With r²SCAN+rVV10, we obtain for the reaction Mo(CO)6 → Mo(CO)5* + CO* on clean Mo(110) (simulation cell cross-section 1.12 nm²) a Bader charge of the reacting C atom at the transition state of -0.13 e.
Calculations on the reaction AlMe2(OiPr) → C5H12AlO* + H* (by C-H scission; AlMe2(OiPr) = isopropoxodimethylaluminium) on bare Co(0001) (0.84 nm² cell) with r²SCAN+rVV10 yield a Bader charge of the reacting C atom at the transition state of -0.74 e and a Bader charge of the reacting H atom at the transition state of -0.11 e.
Calculations on the reaction [CO2]H* + RuO4 → [CO2]ORuO2(OH)* at a full inhibitor layer of HCOOH (bound by HCOOH + OH* → CHO2* + H2O; 4.1 per nm²), less one molecule per cell, on a-SiO₂ with an OH site density of 4.1 sites/nm² (simulation cell cross-section 1.45 nm²) with r²SCAN+rVV10 (remark: one patch of a glass that a learned potential made; the reference layer relaxed to a lower form; the slab has a lower form) yield a Bader charge of the reacting C atom at the transition state of 1.72 e and a Bader charge of the reacting H atom at the transition state of 0.35 e.
With r²SCAN+rVV10, we obtain for the reaction HfCp(NMe2)3 → C11H22HfN3* + H* (by C-H scission; HfCp(NMe2)3 = (cyclopentadienyl)tris(dimethylamido)hafnium) on Ru(0001), with a full layer of H in fcc hollows (1.01 nm² cell) a Bader charge of the reacting C atom at the transition state of 0.63 e and a Bader charge of the reacting H atom at the transition state of -0.15 e.
Calculations on the reaction Ru(tmm)(CO)3 → C7H5O3Ru* + H* (by C-H scission; Ru(tmm)(CO)3 = tricarbonyl(trimethylenemethane)ruthenium) on clean Ir(111) (simulation cell cross-section 1.02 nm²) with r²SCAN+rVV10 yield a Bader charge of the reacting C atom at the transition state of -0.26 e and a Bader charge of the reacting H atom at the transition state of 0.05 e.
Calculations on the reaction CH4(g) → CH3* + H* (dissociative adsorption; CH3 goes to the Ga rest atom and H to the Ga adatom) at an adatom and the nearest rest atom (bare Ga and bare Ga) on clean GaN(0001) 2x2, Ga adatom model (periodic surface cell, 1.05 nm²) with r²SCAN+rVV10 yield a Bader charge of the reacting C atom at the transition state of -0.46 e and a Bader charge of the reacting H atom at the transition state of 0.00 e.
With r²SCAN+rVV10, we obtain for the etch step (*Si)3CH + H2O(g) → (*Si)3C(OH) + H2(g) (H2O replacing H) on 4H-SiC(0001̄) surface with each topmost C atom terminated by one H atom (supercell cross-section 0.98 nm²) (remark: on the hexagonally stacked one of this polytype's two terraces; charges from the smooth valence density) a Bader charge of the reacting C atom at the transition state of -1.85 e and a Bader charge of the reacting O atom at the transition state of -1.17 e.
Calculations on the reaction Hf(MeCp)2Me(OMe) → C14H19HfO* + H* (by C-H scission; Hf(MeCp)2Me(OMe) = methoxo(methyl)bis(methylcyclopentadienyl)hafnium) at a full inhibitor layer of acetylacetone (enol) (bound by Hacac → C5H7O2* + ½ H2; 2.7 per nm²) on clean W(110) (simulation cell cross-section 1.48 nm²) with r²SCAN+rVV10 (remark: an unconfirmed saddle) yield a Bader charge of the reacting C atom at the transition state of 0.38 e and a Bader charge of the reacting H atom at the transition state of -0.18 e.
Calculations on the reaction RuCp2 → C10H9Ru* + H* (by C-H scission; RuCp2 = bis(cyclopentadienyl)ruthenium) at a full inhibitor layer of ethanol (bound by EtOH → C2H5O* + ½ H2; 4.7 per nm²), less one molecule per cell, on clean Cu(111) (simulation cell cross-section 1.48 nm²) with r²SCAN+rVV10 (remark: an unconfirmed saddle; the inhibitors move aside, over an unknown barrier) yield a Bader charge of the reacting C atom at the transition state of -0.32 e and a Bader charge of the reacting H atom at the transition state of -0.04 e.
With r²SCAN+rVV10, we obtain for the reaction butanal → C4H7O* + H* (by C-H scission) on pristine C54-TiSi₂(001) (simulation cell cross-section 1.57 nm²) (remark: other bonds change too; the slab has a lower form) a Bader charge of the reacting C atom at the transition state of 0.06 e and a Bader charge of the reacting H atom at the transition state of -0.38 e.
Calculations on the reaction Hf(NMe2)4 → C8H23HfN4* + H* (by C-H scission; Hf(NMe2)4 = tetrakis(dimethylamido)hafnium) at a full inhibitor layer of (dimethylamino)trimethylsilane (bound by SiMe3(NMe2) → SiC5H14N* + ½ H2; 1.8 per nm²), less one molecule per cell, on clean Pt(111) (simulation cell cross-section 1.67 nm²) with r²SCAN+rVV10 yield a Bader charge of the reacting C atom at the transition state of 0.60 e and a Bader charge of the reacting H atom at the transition state of 0.00 e.
Calculations on the reaction N-AlMe2* + N → N-AlMe(CH2)* + NH (hydrogen abstraction by a radical; following N-H* + AlMe3 → N-AlMe2* + CH4; the grafted Al is bonded to one N and one NH2 of the surface) on NH₂/H-terminated AlN(101̄0) (one NH₂ per surface Al, one H per surface N) (slab area 0.93 nm² per cell) with r²SCAN+rVV10 (remark: charges from the smooth valence density) yield a Bader charge of the reacting C atom at the transition state of -0.77 e, a Bader charge of the reacting H atom at the transition state of 0.29 e and a Bader charge of the reacting N atom at the transition state of -0.31 e.
Calculations on the etch step CHF3(g) → CHF2 (on 1 Au) + F (on 2 Au) (CHF3 breaking its C-F bond) on clean Au(111) (1.16 nm^2 surface supercell) with r²SCAN+rVV10 (remark: a structure isn't fully relaxed) yield a Bader charge of the reacting C atom at the transition state of 1.47 e and a Bader charge of the reacting F atom at the transition state of -0.64 e.
With r²SCAN+rVV10, we obtain for the reaction [C4H6O2]H* + RuO4 → [C4H6O2]ORuO2(OH)* at a full inhibitor layer of butanoic acid (bound by nPrCOOH + NH2* → C4H7O2* + NH3; 4.3 per nm²) on amorphous Si3N4 with 4.3 NH2 and 4.3 NH per nm² (1.16 nm² cell) (remark: one patch of a glass that a learned potential made; the slab has a lower form) a Bader charge of the reacting C atom at the transition state of -0.07 e and a Bader charge of the reacting H atom at the transition state of 0.39 e.
Calculations on the reaction O-H* + acetone → O-(acetone·H)* on a-Al₂O₃ with an OH site density of 7.2 sites/nm² (simulation cell cross-section 1.11 nm²) with r²SCAN+rVV10 (remark: one patch of a glass that a learned potential made; the slab has a lower form) yield a Bader charge of the reacting C atom at the transition state of 0.97 e.
Calculations on the reaction Ru(EtCp)2 → C14H17Ru* + H* (by C-H scission, on the surface's metal atoms; Ru(EtCp)2 = bis(ethylcyclopentadienyl)ruthenium) at a full inhibitor layer of 1,3-dimethylimidazol-2-ylidene (bound by IMe → C5H7N2* + ½ H2; 3.4 per nm²) on bare (100) face of TiN (simulation cell cross-section 1.78 nm²) with r²SCAN+rVV10 yield a Bader charge of the reacting C atom at the transition state of -0.32 e and a Bader charge of the reacting H atom at the transition state of 0.29 e.